HSE06 run on rutile GeO₂ (P4₂/mnm), Cu(Ge), charge 0, spin 3/2, about Cs symmetry, nucleus: O with 2 Ge at 1.82 to 1.87 Å and 1 Cu at 1.94 Å, 1.94 Å from the atom with the most spin finished: a_iso(¹⁷O) = -20.5 MHz, anisotropic ¹⁷O hyperfine coupling constant b (A∥ = a + 2b) = -7.59 MHz, C_Q(¹⁷O) = 8.36 MHz, EFG asymmetry parameter η = 0.29, net unpaired spin inside the atomic Voronoi polyhedron = 0.129 electrons, site-projected net spin of s character (PAW sphere) = 0.008 electrons
HSE06 run on monoclinic HfO₂, Pd(Hf), charge -3, spin 1/2, about C1 symmetry, nucleus: O with 2 Hf at 1.94 to 2.05 Å and 1 Pd at 2.09 Å, 2.09 Å from the atom with the most spin finished: a_iso(¹⁷O) = -46.0 MHz, anisotropic ¹⁷O hyperfine coupling constant b (A∥ = a + 2b) = -6.65 MHz, C_Q(¹⁷O) = -1.49 MHz, EFG asymmetry parameter η = 0.49, net unpaired spin inside the atomic Voronoi polyhedron = 0.042 electrons, site-projected net spin of s character (PAW sphere) = 0.005 electrons